First-principles data

We ran DFT (LDA) on ZnCd2Sn3O6 (Cm) (remark: doubtful: it includes the strain energy of another functional's geometry) and found that its energy of mixing from CdSnO2 and ZnSnO2 in the Cm structure is 9.428 meV/atom.